crystal & symmetry & functional & remark & result \\
\hline
Ru(0001) (P6$_3$/mmc) on V$_3$Sb(111) (Pm$\bar{3}$n) & - & r²SCAN+rVV10 & - & ideal work of separation 5.03 J m⁻²; minimum distance across the interface d$_{min}$ 2.37 Å; contact potential across the interface 1.31 eV \\
LaBi(100) (Fm$\bar{3}$m) on CdS(10$\bar{1}$0) (P6$_3$mc) & - & r²SCAN+rVV10 & this method failed a lab check: work of separation & ideal work of separation 0.786 J m⁻² \\
In$_{0.75}$Al$_{0.1875}$Ga$_{0.0625}$As/GaSb heterostructure (substrate: In$_{0.875}$Al$_{0.125}$As(001)) & - & HSE06 + SOC & - & CBO (GaSb relative to In$_{0.75}$Al$_{0.1875}$Ga$_{0.0625}$As) 0.731 eV; VBO (In$_{0.75}$Al$_{0.1875}$Ga$_{0.0625}$As relative to GaSb) -0.727 eV; computed E$_g$(In$_{0.75}$Al$_{0.1875}$Ga$_{0.0625}$As) 0.651 eV; computed E$_g$(GaSb) 0.655 eV \\
Mo(110) (Im$\bar{3}$m)/HfSiO$_4$(101) (I4$_1$/amd) contact, lattice match 2 & - & r²SCAN+rVV10 with HSE06 band edges & this method failed a lab check: a barrier's change between two metals on one substrate & E$_c$ − E$_F$ at the interface 3.10 eV; E$_F$ − E$_v$ at the interface 4.19 eV \\
Au(110) (Fm$\bar{3}$m) on Bi$_2$MgO$_6$(110) (P4$_2$/mnm) & - & r²SCAN+rVV10 & - & minimum distance across the interface d$_{min}$ 2.12 Å; interface dipole potential -1.81 eV \\
Na$_3$CuTa$_4$O$_{12}$ & P4$_2$/nmc, #137 & HSE06 hybrid DFT & - & computed minimum vertical gap between the valence and conduction bands 1.25 eV; computed band gap in the presence of spin-orbit coupling 1.18 eV \\
P-3m1 SnS2(0001) on P-3m1 Tm2O2S(0001), fit 2 & - & r²SCAN+rVV10 & - & ideal work of separation 0.300 J m⁻²; minimum distance across the interface d$_{min}$ 3.04 Å; interface dipole potential -0.0144 eV \\
TiO$_2$(101) (I4$_1$/amd) on Rb$_2$S$_3$(100) (Cmc2$_1$) & - & r²SCAN+rVV10 & - & ideal work of separation 0.626 J m⁻²; minimum distance across the interface d$_{min}$ 2.50 Å; interface dipole potential 0.344 eV \\
Co$_2$Si(100) (Pnma) on C(100) (Fd$\bar{3}$m) & - & r²SCAN+rVV10 & - & minimum distance across the interface d$_{min}$ 1.89 Å; interface dipole potential -1.36 eV \\
R-3m YOF(01-12) on C2221 Y3TaO7(110), fit 2 & - & r²SCAN+rVV10 & - & ideal work of separation 2.08 J m⁻²; minimum distance across the interface d$_{min}$ 2.21 Å; interface dipole potential 0.389 eV \\
Fm-3m CaSe(100) on I4/mcm SrS2(112), fit 2 & - & r²SCAN+rVV10 & - & ideal work of separation 0.528 J m⁻²; minimum distance across the interface d$_{min}$ 2.95 Å; interface dipole potential -0.0192 eV \\
interface between Au(111) and YF$_3$(010) & - & r²SCAN+rVV10 & this method failed a lab check: a work of adhesion's change between two substrates & ideal work of separation 0.380 J m⁻²; W$_{ad}$ (capped at 2γ_metal) 0.377 J m⁻²; θ$_c$ 134 deg \\